r2SCAN gives the O–O complex (O_P–O_P) in zinc-blende InP in F-43m (charge 0, C2v symmetry, local vibrational mode: the 5th highest of 5, shared by the defect's O and O, in a phonon gap) a vibration angle from a ⟨111⟩ direction for the other defect O atom of 4 deg.